Task: estimate the transition-state theory on optB88-vdW//r2SCAN+rVV10 (no better than guessing on published processes) result for the initial uptake of tris(acetylacetonato)ruthenium with no inhibitor on bare Ru(0001) versus amorphous Ta2O5 with 4.7 OH per nm² (precursor at 10 Pa) (remark: r2SCAN+rVV10 missed its lab check on sticking probabilities; first steps on ideal surfaces, not a film's selectivity; one patch of a glass that a learned potential made; the limits are for a further step that takes 1 s or no time; the slab has a lower form; this approach missed its lab check on selectivity; uptake on Ru(0001) may be too high).
Answer: lower limit of log10 r$_{uptake}$(Ru(0001)) − log10 r$_{uptake}$(Ta$_{2}$O$_{5}$) at 250 °C 0.0 and upper bound of log_10(r_Ru(0001)/r_Ta$_{2}$O$_{5}$), r = uptake rate, at 250 °C 4.9

Q: What does transition-state theory on optB88-vdW//r2SCAN+rVV10 give for the reaction Ge-H* + MoOCl4 → Ge-(MoOCl4·H)* on germanium (100) surface, 2×1 dimer reconstruction, with one hydrogen atom on each dimer atom (1.28 nm² periodic slab, gas held at 10 Pa) (remark: r2SCAN+rVV10 missed its lab check on sticking probabilities; a higher saddle may lie on the way; an electron probably moves on adsorption; the product can fall back, so it assumes a further step that takes 1 s; with estimated vibrations)?
A: The log10 of the net rate per site in s⁻¹ at 150 °C, for this reaction in the absence of competing ones is -10.8, the log10 of the net rate per site in s⁻¹ at 250 °C, for this reaction in the absence of competing ones is -10.9, the log10 of the net rate per site in s⁻¹ at 350 °C, for this reaction in the absence of competing ones is -11.3 and the log10 of the net rate per site in s⁻¹ at 450 °C, for this reaction in the absence of competing ones is -11.6.

Task: estimate the HSE06-D3(BJ)//r2SCAN+rVV10 result for the reaction O-[C3H9Si]* + ZrCl4 → O-ZrCl3* + [C3H9Si]Cl at a full inhibitor layer of (dimethylamino)trimethylsilane (bound by SiMe3(NMe2) + H* → SiC3H9* + C2H7N; 2.5 per nm²), less one molecule per cell, on amorphous HfO2 with 6.7 OH per nm² (1.19 nm² cell) (remark: not checked against measurements; one patch of a glass that a learned potential made).
Answer: TS energy relative to separated reactants -0.15 eV, activation energy from the adsorbed state 2.32 eV, ΔE$_{r}$ for forming the adsorbed products from the non-interacting reactants -1.29 eV and net reaction energy with reactants and products at infinite separation -0.66 eV

Task: estimate the optB88-vdW//r2SCAN+rVV10 result for the reaction [C4H9S]* + MoO2Cl2 → Cl* + [C4H9S]MoO2Cl at a full inhibitor layer of butanethiol (bound by BuSH → C4H9S* + ½ H2; 5.6 per nm²) on clean Cu(110) (in-plane cell area 1.08 nm²) (remark: not checked against measurements; a lower path may exist; the top may be a constrained point on the way into the layer).
Answer: TS energy relative to separated reactants 2.18 eV

Task: estimate the transition-state theory on rev-vdW-DF2//r2SCAN+rVV10 result for the reaction O-H* + SiH(NMe2)3 → O-SiH(NMe2)2* + HNMe2 (SiH(NMe2)3 = tris(dimethylamino)silane) on methylated amorphous SiO2 (a model of SiOCH), with 2.8 Si-CH3 and 1.4 OH per nm² (1.45 nm² cell, gas at 10 Pa) (remark: this method missed its lab check on sticking probabilities; one patch of a glass that a learned potential made; the slab may have a lower form).
Answer: log10 of the rate constant of the reverse reaction in s⁻¹ at 250 °C 1.7

Q: What does r2SCAN+rVV10 give for dicarbonyl(cyclopentadienyl)cobalt adsorbed on a full inhibitor layer of acetic acid (bound by AcOH → C2H3O2* + ½ H2; 7.6 per nm²), less one molecule per cell, on clean Ru(0001) (in-plane cell area 1.57 nm²) (remark: not checked against measurements)?
A: The molecular ΔE$_{ads}$ (negative for binding) is -0.52 eV.

Q: What does transition-state theory on optB88-vdW//r2SCAN+rVV10 give for the reaction Zr(NMe2)4 → C8H23N4Zr* + H* (by C-H scission; Zr(NMe2)4 = tetrakis(dimethylamido)zirconium) at a full inhibitor layer of aniline (bound by aniline → C6H6N* + ½ H2; 2.7 per nm²) on clean W(110) (1.48 nm² periodic slab, gas held at 10 Pa) (remark: not checked against measurements; a product has no bond to the surface, and might desorb; an unconfirmed saddle; assumes that the H is carried off; with estimated vibrations)?
A: The log10 of the net rate per site in s⁻¹ at 150 °C, for this reaction in the absence of competing ones is -6.9, the log10 of the net rate per site in s⁻¹ at 250 °C, for this reaction in the absence of competing ones is -6.9 and the log10 of the net rate per site in s⁻¹ at 350 °C, for this reaction in the absence of competing ones is -6.9.

Q: What does transition-state theory on r2SCAN+rVV10 give for the reaction MoO2Cl2 → MoO2Cl* + Cl* at a full inhibitor layer of butanoic acid (bound by nPrCOOH → C4H7O2* + ½ H2; 5.6 per nm²) on bare TiN(100) (1.78 nm² cell, gas at 10 Pa) (remark: not checked against measurements; from a constrained structure, not a true saddle; its electronic state is in doubt; the adsorbed precursor is ionized, so this holds only at about one per cell; the final products' energy is unknown; with estimated vibrations)?
A: The log10 of the net rate per site in s⁻¹ at 250 °C, for this reaction in the absence of competing ones is -25.6, the log10 of the net rate per site in s⁻¹ at 400 °C, for this reaction in the absence of competing ones is -20.4 and the log10 of the net rate per site in s⁻¹ at 550 °C, for this reaction in the absence of competing ones is -17.0.